F-43m GaP(110) grown on I-42d CuAlS2(110); r2SCAN+rVV10; ideal work of separation (W_sep) 1.69 J/m^2; shortest film–substrate distance 2.21 Å; interface dipole -0.115 eV
R-3m B(10-11) grown on P-3m1 SrMg2As2(0001); r2SCAN+rVV10; ideal work of separation (W_sep) 1.53 J/m^2; shortest film–substrate distance 2.20 Å; interface dipole 1.71 eV
F-43m CdSe(100) on P-42m AgIn5Se8(001); r2SCAN+rVV10 with HSE06 band edges; valence band offset ΔEv (positive if lower in the substrate) 1.08 eV; conduction band offset ΔEc (positive if lower in the substrate) 1.29 eV
Fm-3m CaO(100) grown on P4_2/mnm MgTa2O6(100); r2SCAN+rVV10; ideal work of separation (W_sep) 0.395 J/m^2; shortest film–substrate distance 2.61 Å; interface dipole -0.495 eV
P6_3/mmc Ti(0001) grown on I4_1/a CaWO4(101); r2SCAN+rVV10 (remark: this method failed a lab check: work of separation); ideal work of separation (W_sep) 2.34 J/m^2
I4/mmm In(110) contact to Pnma CaH2(100); r2SCAN+rVV10 with HSE06 band edges (remark: this method failed a lab check: a barrier's change between two metals on one substrate); n-type SBH 1.76 eV; p-type SBH 2.37 eV
film of PtW on SiO2; r²SCAN (remark: a learned potential made the glass); EWF 4.70 eV; electrode work function (WF) after interface cleavage 4.85 eV; rigid work of separation 0.647 J/m^2
Ruddlesden-Popper SnBa2O4 (#139); r²SCAN; shear modulus of elasticity 56 GPa; elastic modulus (E) 143 GPa
film of BaTa on Al2O3; r²SCAN (remark: a learned potential made the glass); electrode work function (WF) after interface cleavage 2.32 eV; rigid work of separation 2.15 J/m^2
Pm-3m KMgF3(110) grown on Ia-3 Gd2O3(110); r2SCAN+rVV10; ideal work of separation (W_sep) 1.01 J/m^2; shortest film–substrate distance 2.27 Å; interface dipole 0.0118 eV
Ti6Al26O43 (#148); r²SCAN; bulk modulus K 241 GPa
P4_12_12 SiO2(101) on Pnma LaBO3(100), coincidence cell 2; r2SCAN+rVV10 with HSE06 band edges; valence band offset ΔEv (positive if lower in the substrate) -1.31 eV; conduction band offset ΔEc (positive if lower in the substrate) -0.486 eV
Al2Sc6N (#225), compare: mixture; GGA-PBEsol; V_PBEsol 18.81 Å³/atom; E_form at the PBEsol level -0.737 eV per atom; PBEsol max. site moment 0.00 μ_B
P6_3mc GaN(11-20) on R-3m La2GeI2(0001); r2SCAN+rVV10 with HSE06 band edges; valence band offset ΔEv (positive if lower in the substrate) -0.951 eV; conduction band offset ΔEc (positive if lower in the substrate) 1.61 eV
F-43m GaSb(110) on Fm-3m Mg2Ge(110); r2SCAN+rVV10 with HSE06 band edges; valence band offset ΔEv (positive if lower in the substrate) 0.0397 eV; conduction band offset ΔEc (positive if lower in the substrate) 0.233 eV
tetragonal WB; r²SCAN; magnetization M 0.00 μ_B/atom